crystal, space group, theory, result
TiNb2O7, Cm, r²SCAN, electron effective mass along b 0.56 mₑ; electron mass 8° off the c-axis 1.8 mₑ; effective mass of conduction electrons along a direction inclined 8° to the reciprocal lattice vector a* 4.4 mₑ
SrIn2USe4, P2/m, r2SCAN+rVV10, effective electron mass at 6° to the a direction 1.8 mₑ; electron effective mass along b 1.8 mₑ; me* at 6° from the ab-plane normal 21 mₑ
Li2SbBS4, Pmn21, r²SCAN, electron effective mass along b 0.31 mₑ; conduction-band effective mass along c 0.59 mₑ; conduction-band effective mass along a 0.67 mₑ
monoclinic Ta2AgBa3O9, "C2/m, No. 12", r²SCAN, electron effective mass along b 1.4 mₑ; electron mass 20° off the [10−1] direction 1.6 mₑ; me* along [101] 9.2 mₑ
orthorhombic HfInCuSeS2, "Cmcm, No. 63", r²SCAN, conduction-band effective mass along a 0.34 mₑ; conduction-band effective mass along c 0.58 mₑ; electron effective mass along b 1.5 mₑ
monoclinic NpY2LaO8, "P2/m, No. 10", r²SCAN, conduction-band effective mass along a 1.1 mₑ
monoclinic BeCs4H6, "Cm, No. 8", r2SCAN+rVV10, electron mass 10° off the [10−1] direction 0.93 mₑ; electron mass 6° off the [101] direction 1.5 mₑ; electron effective mass along b 2.2 mₑ
Na2PuAlH8, P2/m, r²SCAN, effective electron mass at 6° to the a direction 0.60 mₑ; electron effective mass along b 0.67 mₑ; me* at 6° from the ab-plane normal 3.7 mₑ
monoclinic Lu2PbF8, "C2/m, No. 12", r²SCAN, electron mass 25° off the [10−1] direction 0.58 mₑ; electron effective mass along b 1.8 mₑ; electron mass 3° off the [101] direction 1.9 mₑ
monoclinic VAlCl6, "C2/c, No. 15", r2SCAN+U+rVV10, electron effective mass along b 8.5 mₑ; effective mass of conduction electrons along a direction inclined 4° to the reciprocal lattice vector a* 20 mₑ
monoclinic NbNiO4, "P2/c, No. 13", r2SCAN+U, electron mass 12° off the [101] direction 0.44 mₑ; electron effective mass along b 0.87 mₑ; electron mass 6° off the [10−1] direction 8.0 mₑ
orthorhombic ZnP2 (zinc diphosphide), "Pna21, No. 33", r²SCAN, conduction-band effective mass along c 0.45 mₑ; electron effective mass along b 0.55 mₑ; conduction-band effective mass along a 0.78 mₑ
triclinic C12H10Br2N2Zn, "P-1, No. 2", r2SCAN+rVV10, electron mass 31° off the [1−10] direction 2.2 mₑ; electron mass 18° off the [11−1] direction 2.9 mₑ; electron mass 15° off the [111] direction 9.6 mₑ
orthorhombic Ti2Cd2BaO7, "Imm2, No. 44", r²SCAN, conduction-band effective mass along c 0.63 mₑ; conduction-band effective mass along a 0.72 mₑ; electron effective mass along b 1.1 mₑ
trigonal NaKRbAs, "P-3m1, No. 164", r2SCAN+rVV10, effective mass of conduction electrons within the a–b plane 0.15 mₑ; conduction-band effective mass along c 0.18 mₑ
trigonal WPtSrO6, "P312, No. 149", r²SCAN, effective mass of conduction electrons within the a–b plane 2.6 mₑ; conduction-band effective mass along c 18 mₑ